First-principles data

| compound | system | functional | remark | ¹¹⁵In NMR quadrupolar coupling parameter C_Q [MHz] | electric-field-gradient (EFG) asymmetry η |
|---|---|---|---|---|---|
| amorphous InGaZnO4 | In atom (bonded to 5 O; to 6 O without the defect; 3.30 Å from the defect) at interstitial H (charge -1; as a hydroxyl; nearest metals Ga at 2.5 Å, In at 2.7 Å, In at 2.9 Å, In at 2.9 Å and Zn at 3.0 Å) | r2SCAN | such values missed their lab check, which had only other elements; a learned potential made the glass; it may ionize in a larger cell; metals trap two of the electrons, and in HSE06 such forms are almost never as stable as charge +1; includes a lasting rearrangement of the glass | -81 | 0.26 |